Computed values

Q: What does HSE give for Co on the Ni site (CoNi) in Ru₂Ni in Cmcm (sublattice concentration 1/12) (remark: doubtful: it includes the strain energy of another functional's geometry)?
A: The substitution energy is 0.73 eV.